Calculated properties

r2SCAN+rVV10 run on clean (0001) face of α-phase Al₂O₃, etch step CF3I(g) → CF3 (on 1 O) + I (on 1 Al), with the surface's O-Al and O-Al formed (CF3I breaking its C-I bond), A_cell = 1.37 nm² (remark: the saddle may be that of another motion) finished: scissile I–C bond length in the transition structure = 3.76 Å